First-principles data

crystal & case & method & zero-point energy [eV] \\
\hline
gaseous RhBr(CO)⁺ & doublet, cation of: bromo(carbonyl)rhodium & ωB97X-D3(BJ) & 0.243 \\